TiN(111), with a full layer of NH in the places of the next N, Mo(CO)6 adsorbed, 0.93 nm² cell; transition-state theory on r²SCAN+rVV10 (remark: not checked against measurements); Arrhenius activation energy of molecular desorption (250 °C): 0.36 eV; log10 of the prefactor of molecular desorption in s⁻¹ (250 °C): 16.3; log10 of the rate constant of molecular desorption in s⁻¹ (150 °C): 12.0; log10 of the rate constant of molecular desorption in s⁻¹ (250 °C): 12.9
a-SiO2 slab with 4.1 surface OH per nm², dimethylbis(methylcyclopentadienyl)hafnium adsorbed on a full inhibitor layer of acetic acid (bound by AcOH + OH* → C2H3O2* + H2O; 3.4 per nm²), cell footprint 1.45 nm²; transition-state theory on HSE06-D3(BJ)//r²SCAN+rVV10 (remark: not checked against measurements; one patch of a glass that a learned potential made; the slab has a lower form; with estimated vibrations); Arrhenius activation energy of molecular desorption (250 °C): 0.84 eV; log10 of the rate constant of molecular desorption in s⁻¹ (150 °C): 8.4; log10 of the rate constant of molecular desorption in s⁻¹ (250 °C): 10.3; log10 of the rate constant of molecular desorption in s⁻¹ (350 °C): 11.6
amorphous TiO2 with 4.1 OH per nm², H2O adsorbed on a full inhibitor layer of butylphosphonic acid (bound by BuPO3H2 + OH* → PC4H10O3* + H2O; 3.4 per nm²), 1.46 nm² cell; transition-state theory on HSE06-D3(BJ)//r²SCAN+rVV10 (remark: r2SCAN+rVV10 missed its lab check on layers' densities and losses; one patch of a glass that a learned potential made); Arrhenius activation energy of molecular desorption (250 °C): 0.50 eV; log10 of the rate constant of molecular desorption in s⁻¹ (150 °C): 10.0; log10 of the rate constant of molecular desorption in s⁻¹ (250 °C): 11.1; log10 of the rate constant of molecular desorption in s⁻¹ (350 °C): 11.9; log10 of the rate constant of molecular desorption in s⁻¹ (450 °C): 12.4
amorphous Al2O3 with 7.2 OH per nm², MoCl5 adsorbed on a full inhibitor layer of benzenethiol (bound by PhSH + OH* → C6H5S* + H2O; 2.7 per nm²), 1.11 nm² cell; transition-state theory on rev-vdW-DF2//r²SCAN+rVV10 (remark: not checked against measurements; one patch of a glass that a learned potential made; the slab has a lower form; with estimated vibrations); Arrhenius activation energy of molecular desorption (400 °C): 1.39 eV; log10 of the rate constant of molecular desorption in s⁻¹ (250 °C): 6.0; log10 of the rate constant of molecular desorption in s⁻¹ (400 °C): 9.0; log10 of the rate constant of molecular desorption in s⁻¹ (550 °C): 10.9
amorphous MoO3 with 4.1 OH per nm² (a model of molybdenum's native oxide), tricarbonyl(2,3-dimethylbutadiene)ruthenium adsorbed, 1.46 nm² cell; transition-state theory on HSE06-D3(BJ)//r²SCAN+rVV10 (remark: not checked against measurements; an electron probably moves on adsorption; one patch of a glass that a learned potential made); Arrhenius activation energy of molecular desorption (250 °C): 0.74 eV; log10 of the rate constant of molecular desorption in s⁻¹ (150 °C): 9.7; log10 of the rate constant of molecular desorption in s⁻¹ (250 °C): 11.4; log10 of the rate constant of molecular desorption in s⁻¹ (350 °C): 12.6
a-HfO2 slab with 6.7 surface OH per nm², MoO2Cl2 adsorbed on a full inhibitor layer of (dimethylamino)trimethylsilane (bound by SiMe3(NMe2) + H* → SiC3H9* + C2H7N; 2.5 per nm²), less one molecule per cell,, cell footprint 1.19 nm²; transition-state theory on rev-vdW-DF2//r²SCAN+rVV10 (remark: not checked against measurements; one patch of a glass that a learned potential made; with estimated vibrations); Arrhenius activation energy of molecular desorption (400 °C): 1.19 eV; log10 of the rate constant of molecular desorption in s⁻¹ (250 °C): 7.2; log10 of the rate constant of molecular desorption in s⁻¹ (400 °C): 9.8; log10 of the rate constant of molecular desorption in s⁻¹ (550 °C): 11.4
Cu2O(100) with 5.6 bridging OH per nm² (a model of copper's native oxide), carrying the product of O-H* + RuO4 → O-RuO3(OH)*, H2 adsorbed, 1.43 nm² cell; transition-state theory on optB88-vdW//r²SCAN+rVV10 (remark: not checked against measurements; the precursor's own reaction is doubtful); Arrhenius activation energy of molecular desorption (250 °C): 0.01 eV; log10 of the rate constant of molecular desorption in s⁻¹ (150 °C): 12.8; log10 of the rate constant of molecular desorption in s⁻¹ (250 °C): 12.9; log10 of the rate constant of molecular desorption in s⁻¹ (350 °C): 12.9; log10 of the rate constant of molecular desorption in s⁻¹ (450 °C): 12.9
W (110), bare, butanoic acid adsorbed, cell footprint 1.13 nm²; transition-state theory on r²SCAN+rVV10 (remark: the adsorbed molecule has a nearly broken bond); Arrhenius activation energy of molecular desorption (250 °C): 2.24 eV; log10 of the prefactor of molecular desorption in s⁻¹ (250 °C): 18.9; log10 of the rate constant of molecular desorption in s⁻¹ (150 °C): -7.8; log10 of the rate constant of molecular desorption in s⁻¹ (250 °C): -2.7; log10 of the rate constant of molecular desorption in s⁻¹ (350 °C): 0.8; log10 of the rate constant of molecular desorption in s⁻¹ (450 °C): 3.2
Cu (111), bare, HfCl4 adsorbed on a full inhibitor layer of 1,3-dimethylimidazol-2-ylidene (bound by IMe → C5H7N2* + ½ H2; 3.4 per nm²), cell footprint 1.48 nm²; transition-state theory on r²SCAN+rVV10 (remark: not checked against measurements; the adsorbed precursor has a lower state, perhaps behind a barrier; with estimated vibrations); Arrhenius activation energy of molecular desorption (250 °C): 0.69 eV; log10 of the prefactor of molecular desorption in s⁻¹ (250 °C): 16.8; log10 of the rate constant of molecular desorption in s⁻¹ (150 °C): 8.6; log10 of the rate constant of molecular desorption in s⁻¹ (250 °C): 10.2; log10 of the rate constant of molecular desorption in s⁻¹ (350 °C): 11.2
Pt (111), bare, MoO2Cl2 adsorbed on a full inhibitor layer of butanethiol (bound by BuSH → C4H9S* + ½ H2; 5.4 per nm²), less one molecule per cell,, cell footprint 1.67 nm²; transition-state theory on optB88-vdW//r²SCAN+rVV10 (remark: not checked against measurements; it binds more strongly between the inhibitors; rates may be too high at low temperature; the adsorbed precursor is ionized, so this holds only at about one per cell; with estimated vibrations); Arrhenius activation energy of molecular desorption (400 °C): 1.13 eV; log10 of the rate constant of molecular desorption in s⁻¹ (250 °C): 5.5; log10 of the rate constant of molecular desorption in s⁻¹ (400 °C): 7.9; log10 of the rate constant of molecular desorption in s⁻¹ (550 °C): 9.5
β-Si3N4(0001) with 6.0 × 10¹⁴ cm⁻² OH and 6.0 × 10¹⁴ cm⁻² NH, MoO2Cl2 adsorbed on a full inhibitor layer of (dimethylamino)trimethylsilane (bound by SiMe3(NMe2) + H* → SiC3H9* + C2H7N; 2.0 per nm²), less one molecule per cell,, cell footprint 1.50 nm²; transition-state theory on optB88-vdW//r²SCAN+rVV10 (remark: not checked against measurements; the slab has a lower form; with estimated vibrations); Arrhenius activation energy of molecular desorption (400 °C): 0.77 eV; log10 of the rate constant of molecular desorption in s⁻¹ (250 °C): 9.5; log10 of the rate constant of molecular desorption in s⁻¹ (400 °C): 11.2; log10 of the rate constant of molecular desorption in s⁻¹ (550 °C): 12.3
a-InGaZnO4 slab with 6.9 surface OH per nm², aniline adsorbed, cell footprint 1.16 nm²; transition-state theory on optB88-vdW//r²SCAN+rVV10 (remark: not checked against measurements; one patch of a glass that a learned potential made; the slab has a lower form); Arrhenius activation energy of molecular desorption (250 °C): 1.03 eV; log10 of the rate constant of molecular desorption in s⁻¹ (150 °C): 6.1; log10 of the rate constant of molecular desorption in s⁻¹ (250 °C): 8.5; log10 of the rate constant of molecular desorption in s⁻¹ (350 °C): 10.0; log10 of the rate constant of molecular desorption in s⁻¹ (450 °C): 11.2
bare C54-phase TiSi2(001), MoO2Cl2 adsorbed on a full inhibitor layer of acetic acid (bound by AcOH → C2H3O2* + H*; 3.2 per nm²), less one molecule per cell,, cell footprint 1.57 nm²; transition-state theory on r²SCAN+rVV10 (remark: not checked against measurements; the slab has a lower form; with estimated vibrations); Arrhenius activation energy of molecular desorption (400 °C): 2.92 eV; log10 of the prefactor of molecular desorption in s⁻¹ (400 °C): 17.9; log10 of the rate constant of molecular desorption in s⁻¹ (250 °C): -10.3; log10 of the rate constant of molecular desorption in s⁻¹ (400 °C): -4.0; log10 of the rate constant of molecular desorption in s⁻¹ (550 °C): 0.0
bare Ru(0001), dicarbonyl(cyclopentadienyl)cobalt adsorbed, 1.01 nm² cell; transition-state theory on r²SCAN+rVV10; Arrhenius activation energy of molecular desorption (250 °C): 3.83 eV; log10 of the prefactor of molecular desorption in s⁻¹ (250 °C): 19.5; log10 of the rate constant of molecular desorption in s⁻¹ (150 °C): -26.2; log10 of the rate constant of molecular desorption in s⁻¹ (250 °C): -17.4; log10 of the rate constant of molecular desorption in s⁻¹ (350 °C): -11.5; log10 of the rate constant of molecular desorption in s⁻¹ (450 °C): -7.3
bare Mo(110), Mo(CO)6 adsorbed on a full inhibitor layer of C6H6 (bound by C6H6 → C6H5* + ½ H2; 2.6 per nm²), 1.54 nm² cell; transition-state theory on optB88-vdW//r²SCAN+rVV10 (remark: not checked against measurements; it binds more strongly between the inhibitors; with estimated vibrations); Arrhenius activation energy of molecular desorption (250 °C): 0.51 eV; log10 of the rate constant of molecular desorption in s⁻¹ (150 °C): 10.3; log10 of the rate constant of molecular desorption in s⁻¹ (250 °C): 11.5; log10 of the rate constant of molecular desorption in s⁻¹ (350 °C): 12.3
AlN(0001), with NH2 on three in four of the top Al atoms and NH3 on the rest, (ethylcyclopentadienyl)(pyrrolyl)ruthenium adsorbed, 1.00 nm² cell; transition-state theory on rev-vdW-DF2//r²SCAN+rVV10 (remark: not checked against measurements; the polar slab has an unscreened field); Arrhenius activation energy of molecular desorption (250 °C): 0.60 eV; log10 of the rate constant of molecular desorption in s⁻¹ (150 °C): 10.6; log10 of the rate constant of molecular desorption in s⁻¹ (250 °C): 12.0; log10 of the rate constant of molecular desorption in s⁻¹ (350 °C): 12.9